| Compound | Symmetry | Theory | Result |
|---|---|---|---|
| MgTiRuRh | F-43m, cubic | r2SCAN | plasma frequency ωp 5.64 eV; vF,rms 5.32 ×10⁵ m/s; ρλ 8.83 ×10⁻¹⁶ Ω m² |
| Rb3Lu(BO3)2 | P-3m1, trigonal | r2SCAN shifted to the HSE06 gap | index of refraction at 589 nm for light polarized perpendicular to the c-axis 1.69; refractive index at 589 nm for light polarized along c 1.65 |
| Ag4CuF6 | P4/mnc, tetragonal | r2SCAN | E_above_hull 53 meV/atom; cohesive energy of the solid 3.18 eV/atom; density 6.72 g cm⁻³ |
| La3Ir2Cu3 | Cmcm, orthorhombic | r2SCAN | free-carrier plasma energy without interband screening 1.97 eV; minimum unscreened ħω_p over polarizations 1.79 eV; lowest plasmon frequency 11.73 eV; fraction of incident sunlight absorbed by an opaque specimen 45 %; daylight transmittance of a 10 nm film 22 %; energy width ΔE of the hyperbolic window 0.00 eV |
| Sr3Ga2 | P4/mbm, tetragonal | r2SCAN | net magnetic moment μ 0.08 μB per atom |
| C11H13NO3S | P-1, triclinic | r2SCAN+rVV10 | E_above_hull 207 meV/atom; cohesive energy of the solid 4.77 eV/atom; density 1.55 g cm⁻³ |
| Na2NdBiS4 | P2/m, monoclinic | r2SCAN | me* (DOS) 0.75 m_e; effective density of states in the conduction band at 300 K 1.6e+19 cm⁻³; energy of the next conduction band above the lowest one 0.34 eV; effective mass of a hole (m*h) 0.60 m_e; m*_DOS,h 0.78 m_e; effective valence band density of states (300 K) 1.7e+19 cm⁻³ |
| Sr5Pb3 | I4/mcm, tetragonal | r2SCAN | G 18.6 GPa; elastic modulus 45.2 GPa; ν 0.22; density 5.62 g cm⁻³; modulus of hydrostatic compression 26.1 GPa; universal elastic anisotropy index 0.43 |
| La2Cu2O5 | C2/m | HSE06 | maximum magnitude of the atomic-sphere moment μ(Cu) 0.65 μB |
| RbLuSiS4 | Pnma, orthorhombic | r2SCAN+rVV10 | valence-band separation Ev1 − Ev2 0.00 eV |
| BaCu4Al8 | I4/mmm, tetragonal | r2SCAN | 450 nm reflectance 71 %; 550 nm reflectance 66 %; 633 nm reflectance 65 %; 650 nm reflectance 65 % |
| Ba2PtF6 | Cmce, orthorhombic | r2SCAN | valence-band separation Ev1 − Ev2 0.00 eV |
| FeNiPt2 | Pmmm, orthorhombic | r2SCAN | calculated band-gap energy 0.00 eV |
| CaGaSi | I4_1md, tetragonal | r2SCAN | 450 nm reflectance 40 %; 550 nm reflectance 39 %; 633 nm reflectance 37 %; 650 nm reflectance 38 % |
| Hf2MoPd | Fm-3m, cubic | r2SCAN | cell volume per atom 17.8 Å3/atom |
| Na2AgTcF8 | Cmmm | r2SCAN | electron effective mass along c 1.4 m_e; electron effective mass along a 37 m_e |
| KTlCrO4 | Cmcm, orthorhombic | r2SCAN | average Bader volume per K atom 20.7 Å³; average Bader volume per Tl atom 28.5 Å³; average Bader volume per Cr atom 7.4 Å³; average Bader volume per O atom 18.1 Å³ |
| Mo2Te3Se | P-6m2, hexagonal | r2SCAN+rVV10 | Mo–Se nearest-neighbor distance 2.57 Å; Mo–Te nearest-neighbor distance 2.71 Å |
| K3Fe2Se4 | Pnma | r2SCAN+rVV10 | E_above_hull 0.0 meV/atom; cohesive energy of the solid 3.62 eV/atom; density 3.67 g cm⁻³ |
| MgZrZn3 | Cmcm, orthorhombic | r2SCAN | main component Vzz of the EFG tensor at Mg -0.42 ×10²¹ V/m²; Mg quadrupolar asymmetry parameter ηQ 0.34; unsigned quadrupole coupling constant (QCC) of Mg 2.00 MHz; highest zero-field quadrupole resonance frequency of the Mg nuclei 0.587 MHz; main component Vzz of the EFG tensor at Zr -12.1 ×10²¹ V/m²; Zr quadrupolar asymmetry parameter ηQ 0.14 |
| ZnMnCr4S8 | F-43m, cubic | r2SCAN | me* 0.37 m_e |
| SrPd2SnSi | P4/nmm, tetragonal | r2SCAN | 450 nm reflectance 49 %; 550 nm reflectance 67 %; 633 nm reflectance 72 %; 650 nm reflectance 72 % |
| YCuOS | Pmmn, orthorhombic | r2SCAN | mean net atomic charge of Y from Bader analysis 2.16 e; mean net atomic charge of Cu from Bader analysis 0.51 e; mean net atomic charge of O from Bader analysis -1.45 e; mean net atomic charge of S from Bader analysis -1.21 e |
| Tl2Ag3(PO4)3 | C2/c | r2SCAN | mean net atomic charge of Tl from Bader analysis 1.81 e; mean net atomic charge of Ag from Bader analysis 0.75 e; mean net atomic charge of P from Bader analysis 3.85 e; mean net atomic charge of O from Bader analysis -1.45 e |